DFT results

Formula & Symmetry & Theory & Result \\
\hline
Fe4Si & I4/m & r2SCAN & volume 11.6 Å^3/atom \\
hexagonal FeTaB & P-62m & r2SCAN & ρ$_{calc}$ 12.49 g cm⁻³; energy above the convex hull of competing phases 32 meV per atom; energy of cohesion 6.84 eV/atom; total density of states (TDOS) at E$_{F}$ 0.39 per eV per atom \\